Relaxed structures from a DFT study of a free-standing 1.13 nm thick (111) film of Pt (Fm-3m); 5 atomic layers, with 7.5 H atoms/nm² adsorbed in an ordered layer on the top face

They can include metastable forms, forms that only their symmetry keeps from distorting, and reference structures, such as a clean host or a free molecule. Many lattices were held, and may come from another functional.

A film (1 H and 10 Pt atoms), relaxed in PBEsol:
11
Lattice="4.1548 2.3988 0 -1.3849 2.3988 0 0 0 24" pbc="T T F"
Pt 0.014 3.184 7.451
Pt 2.779 3.18 7.462
Pt -1.354 2.373 9.73
Pt 1.414 2.372 9.738
Pt 0.047 1.57 11.966
Pt 1.427 3.967 11.989
Pt 2.829 3.173 14.215
Pt 0.072 3.18 14.251
Pt -1.314 2.379 16.466
Pt 1.445 2.376 16.62
H 0.889 3.655 17.695

A film (1 H and 10 Pt atoms), relaxed in PBEsol:
11
Lattice="4.1548 2.3988 0 -1.3849 2.3988 0 0 0 24" pbc="T T F"
Pt 0.02 3.203 7.428
Pt 2.79 3.204 7.44
Pt 0.004 0.01 9.711
Pt 1.388 2.408 9.708
Pt -0.018 1.613 11.944
Pt 2.75 1.613 11.954
Pt 1.342 0.824 14.202
Pt 2.721 3.22 14.202
Pt 4.072 2.427 16.488
Pt 1.339 2.454 16.564
H 1.304 0.839 17.452

A film (1 H and 10 Pt atoms), relaxed in PBEsol:
11
Lattice="4.1548 2.3988 0 -1.3849 2.3988 0 0 0 24" pbc="T T F"
Pt 0.019 3.207 7.401
Pt 2.784 3.204 7.402
Pt -1.369 2.406 9.673
Pt 1.401 2.405 9.684
Pt 0.013 1.604 11.916
Pt 1.397 4.002 11.921
Pt 0.008 3.2 14.184
Pt 2.773 3.197 14.162
Pt -1.378 2.4 16.46
Pt 1.346 2.374 16.518
H 1.38 3.993 17.411

A film (1 H and 10 Pt atoms), relaxed in PBEsol:
11
Lattice="4.1548 2.3988 0 -1.3849 2.3988 0 0 0 24" pbc="T T F"
Pt 2.786 3.206 7.442
Pt 0.014 3.205 7.456
Pt -1.373 2.403 9.729
Pt 1.395 2.403 9.722
Pt 1.392 4 11.95
Pt 0.006 1.601 11.991
Pt -0.001 3.196 14.226
Pt 2.772 3.198 14.227
Pt 1.392 2.401 16.48
Pt -1.38 2.399 16.572
H 2.753 4.786 18.127
